With PBEsol+D3, we obtain for In2GaAlAsP3 (space group Cm) (remark: doubtful: it includes the strain energy of another functional's geometry) an alloy formation enthalpy from the Cm parent compounds In2GaAlAs4 and In2GaAlP4 of 1.271 meV per atom.